Crystal	Space group	Functional	Net moment with spins free to turn [μB per formula unit]
Fe3 Na1 O9 Pt2	R-3c, No. 167	r²SCAN+U, by a search for non-collinear orders	0.00
Al1 B2 Fe2 Ir2 Mn2	Cmmm, No. 65	r²SCAN, by a search for non-collinear orders	11.27
Cu3O2(BO3)	P21/c	r²SCAN+U, by a search for non-collinear orders	0.00
In6 Ir1 O12	R-3, No. 148	r²SCAN, by a search for non-collinear orders	0.00
Cu3 O4 Sr1	Pm-3n, No. 223	r²SCAN+U, by a search for non-collinear orders	0.00
Ga1 Ge1 Mn2 Zr1	I4mm, No. 107	r²SCAN, by a search for non-collinear orders	3.79
B4 Mn3	Immm, No. 71	LDA, by a search for non-collinear orders	2.10
Al1 Cu1 Mn2	Fm-3m, No. 225	r²SCAN, by a search for non-collinear orders	4.73